| compound | system | functional | remark | energy of the transition state relative to the gas-phase reactant [eV] | energy of the transition state less that on the clean surface, both relative to the gas [eV] |
|---|---|---|---|---|---|
| reaction Mo(CH2CHCH2)Cp(CO)2* → Mo(cyclo[CCHCHCHCH])(CH2CHCH2)(CO)2* + H* on Mo(110) precovered with 4.6 H per nm² | simulation cell of 1.75 nm² in the surface plane | optB88-vdW//rev-vdW-DF2 | the same calculation in rev-vdW-DF2 missed its lab check on clean surfaces' barriers; the barrier may be far too high, as the path may not begin at the reactant's lowest pose | -3.61 | 0.20 |
| the reaction Ru(C2H5)Cp(CO)2* → Ru(cyclo[CCHCHCHCH])(C2H5)(CO)2* + H* on Ru(0001) precovered with 1.9 (Cp) per nm² | 1.59 nm² cell | RPBE//rev-vdW-DF2 | - | 0.75 | 0.60 |